1. Sr3Au2Sn3 (space group Cmcm, no. 63): r²SCAN shear modulus 29.8 GPa, Young's modulus 74.8 GPa, Poisson ratio 0.25, density 7.41 g/cm³, hydrostatic bulk modulus 50.1 GPa, universal anisotropy index 0.11
2. gasparite-(La) (lanthanum arsenate): r²SCAN shear modulus 47.1 GPa, Young's modulus 123 GPa, Poisson ratio 0.31, density 5.53 g/cm³, hydrostatic bulk modulus 106 GPa, universal anisotropy index 0.51
3. CsSiTe3 (space group Cc, no. 9): r²SCAN+rVV10 shear modulus 7.3 GPa, Young's modulus 18.8 GPa, Poisson ratio 0.28, density 4.74 g/cm³, hydrostatic bulk modulus 14.1 GPa, universal anisotropy index 1.4 [experimental value: CsSiTe3 (monoclinic): density = 4.74 g/cm³ (calculated from X-ray cell)]
4. Sr2Ag3Zn4Al (space group P-4m2): r²SCAN shear modulus 15.7 GPa, Young's modulus 43.2 GPa, Poisson ratio 0.38, density 6.10 g/cm³, hydrostatic bulk modulus 57.6 GPa, universal anisotropy index 0.76
5. KHCl2 (space group I4/mcm, no. 140): r²SCAN+rVV10 shear modulus 10.4 GPa, Young's modulus 26.5 GPa, Poisson ratio 0.27, density 2.04 g/cm³, hydrostatic bulk modulus 18.1 GPa, universal anisotropy index 0.66
6. BaAuSn (space group Imm2, no. 44): r²SCAN shear modulus 25.8 GPa, Young's modulus 65.5 GPa, Poisson ratio 0.27, density 8.53 g/cm³, hydrostatic bulk modulus 46.1 GPa, universal anisotropy index 0.38
7. half-Heusler yttrium palladium bismuthide (space group F-43m, no. 216): r²SCAN shear modulus 42.1 GPa, Young's modulus 109 GPa, Poisson ratio 0.29, density 8.98 g/cm³, hydrostatic bulk modulus 86.5 GPa, universal anisotropy index 0.01
8. MgAl(HPO4)(PO4)·2H2O (space group P21, no. 4): r²SCAN shear modulus 32.7 GPa, Young's modulus 78.5 GPa, Poisson ratio 0.20, density 2.46 g/cm³, hydrostatic bulk modulus 42.4 GPa, universal anisotropy index 0.24
9. Sc6C2PS3 (space group C2/m, no. 12): r²SCAN shear modulus 87.7 GPa, Young's modulus 211 GPa, Poisson ratio 0.20, density 3.58 g/cm³, hydrostatic bulk modulus 119 GPa, universal anisotropy index 0.08
10. La2AgS4 (space group P21/c, no. 14): r²SCAN shear modulus 25.9 GPa, Young's modulus 68.8 GPa, Poisson ratio 0.33, density 5.24 g/cm³, hydrostatic bulk modulus 66.5 GPa, universal anisotropy index 0.46
11. CoPt (space group P4/nmm, no. 129): r²SCAN shear modulus 92.1 GPa, Young's modulus 245 GPa, Poisson ratio 0.33, density 16 g/cm³, hydrostatic bulk modulus 240 GPa, universal anisotropy index 0.84 [experimental value: CoPt (phase not stated): Young's modulus = 196.13 GPa (tempered after quenching, partly ordered); CoPt (P4/mmm): density = 15.5 g/cm³ (permanent magnet grade)]
12. Ca2RhCu (space group P21/m, no. 11): r²SCAN shear modulus 23.7 GPa, Young's modulus 60.8 GPa, Poisson ratio 0.28, density 4.50 g/cm³, hydrostatic bulk modulus 46.4 GPa, universal anisotropy index 0.28
13. Pt3Rh2Se10 (space group P-3m1): r²SCAN+rVV10 shear modulus 29.3 GPa, Young's modulus 74.6 GPa, Poisson ratio 0.27, density 8.64 g/cm³, hydrostatic bulk modulus 39.8 GPa, universal anisotropy index 2.3
14. AgPS (space group Pnma): r²SCAN shear modulus 19.1 GPa, Young's modulus 51.9 GPa, Poisson ratio 0.36, density 4.55 g/cm³, hydrostatic bulk modulus 59.0 GPa, universal anisotropy index 3.5
15. HfAu (space group P4/nmm, no. 129): r²SCAN shear modulus 66.9 GPa, Young's modulus 175 GPa, Poisson ratio 0.31, density 16.2 g/cm³, hydrostatic bulk modulus 153 GPa, universal anisotropy index 0.83
16. Ca2MgCu2 (space group C2/c, no. 15): r²SCAN shear modulus 18.8 GPa, Young's modulus 49.0 GPa, Poisson ratio 0.30, density 3.33 g/cm³, hydrostatic bulk modulus 41.2 GPa, universal anisotropy index 0.40
17. ZnAl4 (space group R-3m): r²SCAN shear modulus 36.8 GPa, Young's modulus 97.4 GPa, Poisson ratio 0.32, density 3.67 g/cm³, hydrostatic bulk modulus 92.1 GPa, universal anisotropy index 0.04
18. BaY2GeN4 (space group Cmcm, no. 63): r²SCAN shear modulus 85.0 GPa, Young's modulus 211 GPa, Poisson ratio 0.24, density 5.95 g/cm³, hydrostatic bulk modulus 134 GPa, universal anisotropy index 0.15
19. Ba5AgZn4 (space group P4/mmm, no. 123): r²SCAN shear modulus 14.8 GPa, Young's modulus 36.5 GPa, Poisson ratio 0.24, density 5.15 g/cm³, hydrostatic bulk modulus 23.0 GPa, universal anisotropy index 0.05
20. Ba3Pt2Sn7 (space group Cmmm, no. 65): r²SCAN shear modulus 28.3 GPa, Young's modulus 72.6 GPa, Poisson ratio 0.28, density 7.86 g/cm³, hydrostatic bulk modulus 55.6 GPa, universal anisotropy index 0.10
21. TiWNi6 (space group P-6m2, no. 187): r²SCAN shear modulus 107 GPa, Young's modulus 281 GPa, Poisson ratio 0.31, density 10.5 g/cm³, hydrostatic bulk modulus 242 GPa, universal anisotropy index 0.42
22. LaYSi (space group I4/mmm, no. 139): r²SCAN shear modulus 35.8 GPa, Young's modulus 89.0 GPa, Poisson ratio 0.24, density 5.00 g/cm³, hydrostatic bulk modulus 57.5 GPa, universal anisotropy index 0.26
23. Pd3(AsO4)2 (space group P-1): r²SCAN shear modulus 26.3 GPa, Young's modulus 66.6 GPa, Poisson ratio 0.27, density 5.36 g/cm³, hydrostatic bulk modulus 27.8 GPa, universal anisotropy index 9.4
24. BaSrGaGeN (space group P21/m, no. 11): r²SCAN+rVV10 shear modulus 31.6 GPa, Young's modulus 78.0 GPa, Poisson ratio 0.24, density 5.12 g/cm³, hydrostatic bulk modulus 48.3 GPa, universal anisotropy index 0.35